A Zn atom (neighbours O at 1.92, 1.99, 2.25 and 2.37 Å; H at 1.72 Å; nearest metal Ga at 3.03 Å; 1.72 Å from the defect) at an O vacancy holding one H (charge +1; as H on metal; the missing O was bonded to 3 In and 1 Zn; nearest metals Zn at 2.1 Å, In at 2.1 Å, In at 2.6 Å, In at 2.8 Å and Ga at 3.0 Å) in amorphous InGaZnO4 was studied in r2SCAN (remark: such values missed their lab check; a learned potential made the glass; the structure isn't a minimum in HSE06), where its nuclear quadrupole coupling constant C_Q of ⁶⁷Zn equals 24.1 MHz and its asymmetry parameter of the nuclear quadrupole interaction equals 0.24.
Within r2SCAN, a Zn atom (bonded to 4 O; 3.53 Å from the defect) at interstitial H (charge -1; as a hydroxyl; nearest metals Zn at 2.4 Å, Zn at 2.5 Å, In at 2.6 Å, In at 2.8 Å and In at 3.0 Å) in amorphous In-Ga-Zn oxide (In:Ga:Zn = 2:1:1) (remark: such values missed their lab check; a learned potential made the glass; metals trap two of the electrons, and in HSE06 such forms are almost never as stable as charge +1) is found to have a nuclear quadrupole coupling constant C_Q of ⁶⁷Zn of -13.4 MHz and an asymmetry parameter of the nuclear quadrupole interaction of 0.09.
A Zn atom (bonded to 4 O at 1.93 to 2.03 Å) in a-InGaZnO (In:Ga:Zn = 1:1:4) (non-defective cell, melt-quench realization 4) was studied in r2SCAN (remark: such values missed their lab check; a learned potential made the glass), where its nuclear quadrupole coupling constant C_Q of ⁶⁷Zn equals -13.1 MHz and its asymmetry parameter of the nuclear quadrupole interaction equals 0.82.
Within r2SCAN, a Zn atom (bonded to 4 O; to 5 O without the defect; 3.19 Å from the defect) at interstitial H (charge -1; as H on metal; nearest metals Ga at 1.6 Å, Zn at 2.0 Å, Zn at 2.1 Å, Zn at 3.2 Å and Zn at 3.3 Å) in a-InGaZnO (In:Ga:Zn = 1:3:6) (remark: such values missed their lab check; a learned potential made the glass; usually not the lowest form at this charge) is found to have a nuclear quadrupole coupling constant C_Q of ⁶⁷Zn of -18.5 MHz and an asymmetry parameter of the nuclear quadrupole interaction of 0.43.
Within LAK on r2SCAN geometries, a Zn atom (neighbours O at 1.92, 1.98, 2.13 and 2.29 Å; H at 1.69 Å; nearest metal Ga at 2.99 Å; 1.69 Å from the defect) at interstitial H (charge -1; as H on metal; nearest metals Zn at 1.7 Å, In at 2.0 Å, Ga at 2.5 Å, Zn at 3.0 Å and In at 3.1 Å) in amorphous In-Ga-Zn oxide (In:Ga:Zn = 4:2:3) (remark: such values missed their lab check; a learned potential made the glass; usually not the lowest form at this charge; includes a lasting rearrangement of the glass) is found to have a nuclear quadrupole coupling constant C_Q of ⁶⁷Zn of 18.0 MHz and an asymmetry parameter of the nuclear quadrupole interaction of 0.48.
A Zn atom (bonded to 5 O at 1.93 to 2.32 Å) in a-InGaZnO (In:Ga:Zn = 1:1:2) (non-defective cell, melt-quench realization 6) was studied in r2SCAN with semicore states (remark: such values missed their lab check; a learned potential made the glass), where its nuclear quadrupole coupling constant C_Q of ⁶⁷Zn equals -24.2 MHz.
A Zn atom (bonded to 4 O; 2.93 Å from the defect) at interstitial H (charge +1; as a hydroxyl; nearest metals Zn at 2.3 Å, Zn at 2.3 Å, Zn at 2.7 Å, Zn at 2.7 Å and Ga at 2.8 Å) in amorphous In-Ga-Zn oxide (In:Ga:Zn = 2:1:3) was studied in LAK on r2SCAN geometries (remark: such values missed their lab check; a learned potential made the glass), where its nuclear quadrupole coupling constant C_Q of ⁶⁷Zn equals -23.3 MHz.
Within LAK on r2SCAN geometries, a Zn atom (neighbours O at 1.92, 2.00 and 2.06 Å; H at 1.63 Å; nearest metal Zn at 2.58 Å; 1.63 Å from the defect) at an O vacancy holding one H (charge +1; as H on metal; the missing O was bonded to 4 Zn; nearest metals Zn at 1.9 Å, Zn at 2.0 Å, Zn at 2.0 Å, Zn at 2.8 Å and Zn at 3.1 Å) in a-InZnO (In:Zn = 1:5) (remark: such values missed their lab check; a learned potential made the glass) is found to have a nuclear quadrupole coupling constant C_Q of ⁶⁷Zn of 18.2 MHz and an asymmetry parameter of the nuclear quadrupole interaction of 0.32.
Within LAK on r2SCAN geometries, a Zn atom (bonded to 4 O at 1.94 to 2.08 Å) (the higher in coupling of 2 such) in a-InGaZnO (In:Ga:Zn = 2:1:2) (non-defective cell, melt-quench realization 1) (remark: such values missed their lab check; a learned potential made the glass) is found to have a nuclear quadrupole coupling constant C_Q of ⁶⁷Zn of 28.9 MHz.
Within r2SCAN, a Zn atom (bonded to 4 O; 3.71 Å from the defect) at interstitial H (charge +1; as a hydroxyl; nearest metals Ga at 2.4 Å, Zn at 2.5 Å, Ga at 2.7 Å, Ga at 2.8 Å and Zn at 2.8 Å) in a-GaZnO (Ga:Zn = 2:1) (remark: such values missed their lab check; a learned potential made the glass) is found to have a nuclear quadrupole coupling constant C_Q of ⁶⁷Zn of -28.9 MHz and an asymmetry parameter of the nuclear quadrupole interaction of 0.85.
Within r2SCAN, a Zn atom (bonded to 4 O; 2.96 Å from the defect) at interstitial H (charge -1; as H on metal; nearest metals In at 1.8 Å, Zn at 2.3 Å, Zn at 2.7 Å, Zn at 2.9 Å and Zn at 3.0 Å) in a-InZnO (In:Zn = 1:1) (remark: such values missed their lab check; a learned potential made the glass; usually not the lowest form at this charge; includes a lasting rearrangement of the glass) is found to have a nuclear quadrupole coupling constant C_Q of ⁶⁷Zn of 23.9 MHz and an asymmetry parameter of the nuclear quadrupole interaction of 0.60.
Within HSE06 on r2SCAN geometries, a Zn atom (bonded to 4 O; to 5 O without the defect; 2.47 Å from the defect) at an O vacancy (charge 0; the missing O was bonded to 1 In, 2 Ga and 1 Zn; nearest metals Ga at 1.6 Å, In at 1.7 Å, Ga at 2.1 Å, Zn at 2.5 Å and Zn at 3.6 Å) in a-InGaZnO (In:Ga:Zn = 1:2:1) (remark: such values missed their lab check; a learned potential made the glass) is found to have a nuclear quadrupole coupling constant C_Q of ⁶⁷Zn of 25.4 MHz.
A Zn atom (bonded to 4 O; 2.69 Å from the defect) (the higher in coupling of 2 such) at an O vacancy holding one H (charge +1; as H on metal; the missing O was bonded to 2 In and 1 Zn; nearest metals Zn at 1.8 Å, In at 2.1 Å, Zn at 2.7 Å, In at 2.7 Å and Zn at 2.9 Å) in a-InZnO (In:Zn = 1:3) was studied in r2SCAN (remark: such values missed their lab check; a learned potential made the glass; includes a lasting rearrangement of the glass), where its nuclear quadrupole coupling constant C_Q of ⁶⁷Zn equals 15.8 MHz and its asymmetry parameter of the nuclear quadrupole interaction equals 0.55.
A Zn atom (bonded to 4 O; 3.22 Å from the defect) at interstitial H (charge -1; as a hydroxyl; nearest metals Zn at 2.5 Å, Zn at 2.7 Å, Zn at 2.8 Å, Ga at 2.9 Å and Ga at 3.0 Å) in amorphous Ga-Zn oxide (Ga:Zn = 1:2) was studied in HSE06 on r2SCAN geometries (remark: such values missed their lab check; a learned potential made the glass; it may ionize in a larger cell; metals trap two of the electrons, and in HSE06 such forms are almost never as stable as charge +1), where its nuclear quadrupole coupling constant C_Q of ⁶⁷Zn equals 17.7 MHz.
Within LAK on r2SCAN geometries, a Zn atom (bonded to 4 O; 3.52 Å from the defect) at an O vacancy holding one H (charge -1; as H on metal; the missing O was bonded to 1 Ga and 3 Zn; nearest metals Zn at 1.4 Å, Zn at 1.9 Å, Zn at 2.0 Å, Ga at 2.3 Å and Zn at 3.3 Å) in a-GaZnO (Ga:Zn = 1:5) (remark: such values missed their lab check; a learned potential made the glass; it may ionize in a larger cell; metals trap two of the electrons, and in HSE06 such forms are almost never as stable as charge +1) is found to have a nuclear quadrupole coupling constant C_Q of ⁶⁷Zn of 12.2 MHz.
A Zn atom (bonded to 4 O; 3.27 Å from the defect) at interstitial H (charge -1; as H on metal; nearest metals In at 1.9 Å, In at 2.0 Å, In at 2.2 Å, In at 3.2 Å and Zn at 3.3 Å) in a-InZnO (In:Zn = 5:1) was studied in r2SCAN (remark: such values missed their lab check; a learned potential made the glass; usually not the lowest form at this charge), where its nuclear quadrupole coupling constant C_Q of ⁶⁷Zn equals -15.5 MHz and its asymmetry parameter of the nuclear quadrupole interaction equals 0.67.
A Zn atom (bonded to 3 O; 3.22 Å from the defect) at interstitial H (charge -1; as H on metal; nearest metals Zn at 1.7 Å, Ga at 1.8 Å, In at 2.6 Å, Ga at 3.2 Å and Zn at 3.2 Å) in amorphous In-Ga-Zn oxide (In:Ga:Zn = 3:1:2) was studied in LAK on r2SCAN geometries (remark: such values missed their lab check; a learned potential made the glass; usually not the lowest form at this charge), where its nuclear quadrupole coupling constant C_Q of ⁶⁷Zn equals -50.3 MHz.
Within LAK on r2SCAN geometries, a Zn atom (neighbours O at 1.90, 1.94, 2.02, 2.30 and 2.39 Å; nearest metal In at 2.80 Å; 2.41 Å from the defect) at an O vacancy (charge +2; the missing O was bonded to 1 In, 1 Ga and 1 Zn; nearest metals In at 2.4 Å, Zn at 2.4 Å, Ga at 3.2 Å, Ga at 3.3 Å and In at 3.4 Å) in a-InGaZnO (In:Ga:Zn = 1:3:2) (remark: such values missed their lab check; a learned potential made the glass; includes a lasting rearrangement of the glass) is found to have a nuclear quadrupole coupling constant C_Q of ⁶⁷Zn of 43.9 MHz and an asymmetry parameter of the nuclear quadrupole interaction of 0.65.
Within r2SCAN, a Zn atom (bonded to 5 O; 3.33 Å from the defect) at interstitial H (charge +1; as a hydroxyl; nearest metals Zn at 2.5 Å, Zn at 2.7 Å, Ga at 2.8 Å, In at 2.8 Å and In at 2.9 Å) in a-InGaZnO (In:Ga:Zn = 2:2:1) (remark: such values missed their lab check; a learned potential made the glass) is found to have a nuclear quadrupole coupling constant C_Q of ⁶⁷Zn of -19.5 MHz and an asymmetry parameter of the nuclear quadrupole interaction of 0.58.
Within HSE06 on r2SCAN geometries, a Zn atom (bonded to 4 O at 1.93 to 2.21 Å) in a-GaZnO (Ga:Zn = 1:1) (non-defective cell, melt-quench realization 1) (remark: such values missed their lab check; a learned potential made the glass; the sign means little, as η is near 1) is found to have a nuclear quadrupole coupling constant C_Q of ⁶⁷Zn of 29.4 MHz.